Simulation summary

half-Heusler ZrPtSn
functional: DD-r²SCANH with spin-orbit coupling
calculated energy gap: 1.24 eV